Calculated properties

With DD-r2SCANH with spin-orbit coupling, we obtain for La3ScO6 (space group R-3) an excess of the least direct gap over the band gap by DD-r2SCANH of 0.00 eV.
Calculations on AgGaTeS (space group Cc) with DD-r2SCANH with spin-orbit coupling yield an excess of the least direct gap over the band gap by DD-r2SCANH of 0.00 eV.
Calculations on KLu2CuS4 (space group Cmcm) with DD-r2SCANH with spin-orbit coupling yield an excess of the least direct gap over the band gap by DD-r2SCANH of 0.15 eV.
Calculations on ordered In0.5Al0.5Sb (space group P-4m2) with DD-r2SCANH with spin-orbit coupling yield an excess of the least direct gap over the band gap by DD-r2SCANH of 0.02 eV.
With DD-r2SCANH with spin-orbit coupling, we obtain for ScAsO3 (space group R3m) an excess of the least direct gap over the band gap by DD-r2SCANH of 0.13 eV.
With DD-r2SCANH with spin-orbit coupling, we obtain for Rb2CdSiSe4 (space group I-42m) an excess of the least direct gap over the band gap by DD-r2SCANH of 0.00 eV.
Calculations on barium zinc niobium oxide (space group Cmmm) with DD-r2SCANH with spin-orbit coupling yield an excess of the least direct gap over the band gap by DD-r2SCANH of 0.34 eV.
With DD-r2SCANH with spin-orbit coupling, we obtain for KGe3As3 (space group Pnma) an excess of the least direct gap over the band gap by DD-r2SCANH of 0.04 eV.
Calculations on Cs2TiGe3O9 (space group P63/m) with DD-r2SCANH with spin-orbit coupling yield an excess of the least direct gap over the band gap by DD-r2SCANH of 0.07 eV.
With DD-r2SCANH with spin-orbit coupling, we obtain for Cu2GaAlSe4 (space group I-4) an excess of the least direct gap over the band gap by DD-r2SCANH of 0.00 eV.
With DD-r2SCANH, we obtain for KNaS3 (space group Cmc21) an excess of the least direct gap over the band gap by DD-r2SCANH of 0.08 eV.
Calculations on Cu2Ga2Se3S (space group C2) with DD-r2SCANH with spin-orbit coupling yield an excess of the least direct gap over the band gap by DD-r2SCANH of 0.00 eV.
With DD-r2SCANH, we obtain for Si2(CN2)N2 (space group Aea2) an excess of the least direct gap over the band gap by DD-r2SCANH of 0.04 eV.
Calculations on Al10Ge2O19 (space group P1) with DD-r2SCANH with spin-orbit coupling yield an excess of the least direct gap over the band gap by DD-r2SCANH of 0.00 eV.
Calculations on strontium orthoborate (space group R-3c) with DD-r2SCANH with spin-orbit coupling yield an excess of the least direct gap over the band gap by DD-r2SCANH of 0.03 eV.
With DD-r2SCANH with spin-orbit coupling, we obtain for lead hafnium oxide (space group I4/m) an excess of the least direct gap over the band gap by DD-r2SCANH of 0.00 eV.